{"compound": "Zn4B2S6O25", "space_group": "P-3", "method": "DFT (r2SCAN)", "principal component of the electric field gradient at the boron site [×10²¹ V/m²]": -0.91, "boron electric field gradient (EFG) asymmetry parameter": 0.00, "size of the B NMR quadrupolar coupling C_Q [MHz]": 0.896, "position of the highest-frequency peak in the boron NQR spectrum [MHz]": 0.448, "principal component of the electric field gradient at the sulfur site [×10²¹ V/m²]": 2.29, "sulfur electric field gradient (EFG) asymmetry parameter": 0.51}
{"compound": "RbAcSiS4", "space_group": "P21/m", "method": "hybrid DFT (HSE06)", "computed minimum direct band gap [eV]": 3.95, "computed SOC-corrected band gap [eV]": 3.93, "computed minimum direct band gap with spin-orbit coupling [eV]": 3.95}
{"compound": "V7Ir6", "space_group": "R-3m", "method": "DFT (r2SCAN)", "E_f [eV atom⁻¹]": -0.34}
{"compound": "C₃₀H₃₀Dy₂N₂O₁₆", "space_group": "P1̄", "method": "r2SCAN+rVV10", "principal component of the electric field gradient at the nitrogen site [×10²¹ V/m²]": -7.25, "nitrogen electric field gradient (EFG) asymmetry parameter": 0.13, "size of the N NMR quadrupolar coupling C_Q [MHz]": 3.58, "position of the highest-frequency peak in the nitrogen NQR spectrum [MHz]": 2.80}
{"compound": "IrO₆TiY", "space_group": "C2/c", "method": "DFT (r2SCAN)", "E_f [eV atom⁻¹]": -2.49}
{"compound": "CoAu2(CN)8·8H2O", "space_group": "P-1", "method": "r2SCAN+rVV10", "net magnetic moment μ [Bohr magnetons per atom]": 0.07}
{"compound": "Sc8AsSe3S4", "space_group": "R-3m", "method": "DFT (r2SCAN)", "CIE L*": 64, "colour parameter a*": 16, "CIELAB b*": 25, "chroma in the CIE L*a*b* colour space": 30}
{"compound": "CuHfInTe₃", "space_group": "Cmcm", "method": "r2SCAN+rVV10", "volume [Å³ per atom]": 26.9}
{"compound": "Ba₄CuRh", "space_group": "P2/m", "method": "r2SCAN+rVV10", "average Bader volume of Ba [Å3]": 44.5, "average Bader volume of Rh [Å3]": 41.0, "average Bader volume of Cu [Å3]": 40.1}
{"compound": "C₃NTa₆", "space_group": "R3", "method": "DFT (r2SCAN)", "ε″ (interband, 0.5 eV)": 38, "ε″ (interband, 0.75 eV)": 28, "ε″ (interband, 1 eV)": 29, "ε″ (interband, 1.25 eV)": 32, "ε″ (interband, 1.5 eV)": 29, "ε″ (interband, 2 eV)": 22}
{"compound": "CuGe₂RuSr", "space_group": "I4̄m2", "method": "DFT (r2SCAN)", "remark": "metallic, and in good metals electrons carry most of the heat", "electronic part of the thermal conductivity at 300 K derived from the electrical resistivity via the W–F law [W/m·K]": 19, "K/μ": 1.96, "P-wave velocity V_P [km/s]": 4.15, "shear wave velocity [km/s]": 2.29, "average speed of sound [km/s]": 2.55, "θ_D [K]": 284, "minimum lattice thermal conductivity [W/m·K]": 0.68}
{"compound": "Al₂Au₂Tb", "space_group": "P4/nmm", "method": "DFT (r2SCAN)", "bulk modulus [GPa]": 114}
{"compound": "C₂H₁₀Cr₂N₂O₇", "space_group": "C2/c", "method": "r2SCAN+U+rVV10", "net magnetic moment μ [Bohr magnetons per atom]": 0.00}
{"compound": "Mn₄PdTi₅", "space_group": "P4/mmm", "method": "DFT (r2SCAN)", "Ti 3d contribution to N(E_F) in states per eV per Ti atom": 0.37, "Mn 3d contribution to N(E_F) in states per eV per Mn atom": 0.47, "Pd 4d contribution to N(E_F) in states per eV per Pd atom": 0.11}
{"compound": "Sr(OH)Cl·2H₂O", "space_group": "P4/nmm", "method": "r2SCAN + spin-orbit coupling", "VB spin splitting [meV]": 0.00, "coefficient α of the SOC-induced valence-band spin splitting [eV Å]": 0.00, "spin-orbit-induced spin splitting in the conduction band [meV]": 0.00, "k-linear conduction-band spin-splitting coefficient [eV Å]": 0.00}
{"compound": "HgZn(SeCN)4", "space_group": "I-4", "method": "DFT (r2SCAN)", "distance to the convex hull [meV per atom]": 345, "cohesion energy [eV atom⁻¹]": 4.22, "calculated density [g cm⁻³]": 3.65, "formation enthalpy with spin-orbit coupling [eV atom⁻¹]": 0.181}
{"compound": "Ag₂As₃Se₆", "space_group": "C2/m", "method": "DFT (r2SCAN)", "normalized first moment of the occupied Se 4p projected density of states about E_F [eV]": -3.04}
{"compound": "RhIr4Al5", "space_group": "P4/mmm", "method": "DFT (r2SCAN)", "CIE L*": 72, "colour parameter a*": 1, "CIELAB b*": 5, "chroma in the CIE L*a*b* colour space": 5}
{"compound": "CuS₅Y₆", "space_group": "C2/m", "method": "DFT (r2SCAN)", "E_f [eV atom⁻¹]": -1.95}
{"compound": "BaHo₂Te₄", "space_group": "Pnma", "method": "r2SCAN+rVV10", "DOS effective mass m_d* of the conduction band [m0]": 0.50, "conduction band effective density of states N_c at 300 K [cm^-3]": 8.8e+18, "energy offset of the second conduction band from the first [eV]": 0.22, "valence-band hole effective mass [m0]": 0.50, "hole density-of-states effective mass [m0]": 0.79, "effective density of states in the valence band at 300 K [cm^-3]": 1.8e+19}
{"compound": "Ca3AgIn3Sn2", "space_group": "P-62m", "method": "DFT (r2SCAN)", "minimum Ag–In interatomic distance [Å]": 2.95, "minimum In–Sn interatomic distance [Å]": 2.99, "minimum Ca–Ag interatomic distance [Å]": 3.17}
{"compound": "Rb2NaBiCl6", "space_group": "P21/c", "method": "r2SCAN+rVV10 shifted to the HSE06 gap", "direct optical absorption onset E_onset at 1 μm⁻¹ [eV]": 4.97, "computed absorption onset relative to the band gap [eV]": 0.14, "direct optical absorption onset E_onset at 10 μm⁻¹ [eV]": 5.07, "direct absorption coefficient at 589 nm [per μm]": 0.00, "limiting efficiency of a 0.5-micrometre-thick solar cell based on the direct absorption spectrum [%]": 0.0}
{"compound": "CaCl₈Na₂Pu", "space_group": "P2/m", "method": "r2SCAN+rVV10", "hole effective mass at 22° from [101] [m0]": 9.0, "hole effective mass at 19° from [101̄] [m0]": 14}
{"compound": "PuS₂Tl", "space_group": "P6₃/mmc", "method": "r2SCAN+rVV10", "average Bader charge of Tl [e]": 0.60, "average Bader charge of Pu [e]": 1.81, "average Bader charge of S [e]": -1.20}